First-principles data

Q: What does DFT-LDA give for AlB₄NP₄ (space group R3m, #160) (at 5 GPa)?
A: The near-Fermi-level density of states (DOS, window half-width ≈ 0.2 eV) is 0.172 states/eV per atom.

Q: What does r2SCAN meta-GGA give for O₄SiTi (space group Cmmm, #65)?
A: The average volume per atom is 9 Å3/atom.

Q: What does PBE0@PBE give for Ba2TlPCl2 (space group P-6m2)?
A: The calculated band-gap energy is 2.0 eV.

Q: What does r2SCAN meta-GGA give for CoCu2In3 (space group P-3m1)?
A: The incompressibility is 115 GPa.

Task: estimate the PET-OMAD-S (machine-learned potential) result for Ge₄IrPt₂ (space group C2/m, #12).
Answer: wavenumber of the lowest-lying optical phonon at the Brillouin zone centre (negative if imaginary) 74.50 1/cm

Q: What does r2SCAN+SOC give for Ba₂HgNPt (space group P4/mmm, #123)?
A: The near-Fermi-level density of states (DOS, window half-width ≈ 0.2 eV) is 0.684 states/eV per atom.

Q: What does DFT-LDA give for Pt₃Rb₂S₄ (space group Fmmm, #69) (under biaxial strain of -2% in the (001) plane)?
A: The E_strain is 5.889 meV atom⁻¹ and the mean in-plane normal stress in the tension-positive convention is -2.025 GPa.

Task: estimate the r2SCAN+D3(BJ) result for C₂H₆N₁₀S₂ (space group P1̄, #2) (at 1.5 GPa).
Answer: wavenumber of the lowest-lying optical phonon at the Brillouin zone centre (negative if imaginary) 101.2 1/cm

Q: What does r2SCAN+D3(BJ) give for C₄H₅BrClN₃ (space group P1̄, #2) (under biaxial strain of +1.5% in the (001) plane) (remark: doubtful)?
A: The conduction-band effective mass is 3.57 m₀.

Q: What does HSE06 hybrid DFT give for GaLiO₂ (space group R3̄m, #166)?
A: The calculated band-gap energy is 4.4 eV.
As measured, GaLiO2 (orthorhombic, Pna21) has a band gap of 5.6 eV.

Q: What does DFT (PBEsol) give for SSn₅Te₄ (space group Imm2, #44) (under biaxial strain of +3% in the (100) plane)?
A: The average volume per atom is 31 Å3/atom.

Q: What does MS1 give for Be2Ag4SiGeSe8 (space group Amm2)?
A: The formation energy is -0.3 eV atom⁻¹.

Q: What does r2SCAN+rVV10 give for orthorhombic MoO₃ (biaxially strained by +1.6% in the (100) plane, cell otherwise fixed)?
A: The E_strain is 4.606 meV atom⁻¹ and the mean in-plane normal stress in the tension-positive convention is 4.003 GPa.

Q: What does SevenNet-0 (machine-learned potential) give for Cl₅Cs₂NaNbO (space group I4mm, #107)?
A: The elastic constant C44 is 10.13 GPa, the Hill-averaged Poisson ratio is 0.288, the longitudinal acoustic velocity (polycrystalline average) is 3.084 km/s, the transverse sound velocity v_t of the polycrystalline aggregate is 1.683 km/s and the Debye temperature (elastic) is 182.7 K.

Task: estimate the r2SCAN meta-GGA result for Lu₂Pd₅PtSi (space group Cm, #8).
Answer: ρ_calc 11.92 g cm⁻³, average nearest-neighbor distance 2.471 angstrom, length of lattice vector a 9.758 angstrom, unit cell dimension b 5.638 angstrom, c 6.458 angstrom and β (conventional cell) 119.9 degrees

Task: estimate the AK13 result for Cd₃HgTe₈Zn₄ (space group R3m, #160).
Answer: directionally averaged hole effective mass (harmonic mean) 0.295 m₀

Task: estimate the r2SCAN meta-GGA result for CGeSiSn (space group I2₁2₁2₁, #24) (ε_[010] = +2%, uniaxial).
Answer: directionally averaged hole effective mass (harmonic mean) 0.452 m₀, E_strain 3.299 meV atom⁻¹ and tension-positive uniaxial stress 3.041 GPa

Task: estimate the PET-OMat-S (machine-learned potential) result for Hg₂MgTe₅Zn₂ (space group C222, #21).
Answer: incompressibility 37 GPa

Task: estimate the optB86b-vdW result for Ag₂Al₈Ni₂RuW₃ (space group Fmmm, #69) (same cell size and shape as RuW₃Ni₂Cu₂Al₈).
Answer: near-Fermi-level density of states (DOS, window half-width ≈ 0.4 eV) 0.433 states/eV per atom

Task: estimate the DFT (PBEsol) result for NaTiSe2 (space group C2/c) (remark: doubtful: it relaxed to a cell whose proportions differ from the given one's by over 8%).
Answer: net spin moment 0.2 Bohr magnetons per atom

Task: estimate the WC result for rock-salt InP (space group Fm-3m).
Answer: near-Fermi-level density of states (DOS, window half-width ≈ 0.2 eV) 0.547 states/eV per atom and average band velocity magnitude at E_F 7.446 10⁵ m/s

Q: What does PET-OMAD-S (machine-learned potential) give for MgHg3Se4 (space group R3m)?
A: The wavenumber of the lowest-lying optical phonon at the Brillouin zone centre (negative if imaginary) is 16.95 1/cm.

Task: estimate the r2SCAN meta-GGA result for MgMnSi (space group P4/nmm, #129) (remark: doubtful).
Answer: average volume per atom 16 Å3/atom

Task: estimate the HSE06 hybrid DFT result for NbO (space group P4/nmm, #129) (same cell size and shape as VO).
Answer: near-Fermi-level density of states (DOS, window half-width ≈ 0.2 eV) 0.243 states/eV per atom and average band velocity magnitude at E_F 10.23 10⁵ m/s